{"compound": "Hf(cyclo[C(CH2)CHCHCHCH])(CH3O)(MeCp)(CH3) adsorbed on Si-terminated HfSi(210) (axes b < c < a)", "method": "rev-vdW-DF2", "remark": "an adsorbate's ring lies on the surface, and has nearly left its metal", "r_max(C–C), adsorbate-internal bonds [angstrom]": 1.50, "d_Hf–O of the adsorbed species [angstrom]": 2.20, "d_C–O of the adsorbed species [angstrom]": 1.43}